Calculated properties

Calculations on CrRh3 (Pm-3m) ([111] axis strained uniaxially by +1.2%) with LAK yield a DOS near EF (about ±0.2 eV) of 0.988 states/eV per atom, an average electron speed at the Fermi level of 5.086 10⁵ m/s, a spin polarization around the Fermi energy of 23.58 % and a largest atomic spin magnetic moment of 3.033 μ_B.

Calculations on MoCo5 (Cmmm) with DFT-LDA yield a DOS near EF (about ±0.2 eV) of 1.499 states/eV per atom, a spin polarization around the Fermi energy of -8.28 % and a largest atomic spin magnetic moment of 0.780 μ_B.

Calculations on HfWMn4 (F-43m) (in the unit cell of TiWMn4) with r²SCAN-L yield a DOS near EF (about ±0.2 eV) of 1.490 states/eV per atom.

Calculations on Ti2Co2In (P4/mbm) with r2SCAN meta-GGA yield a DOS near EF (about ±0.2 eV) of 0.743 states/eV per atom.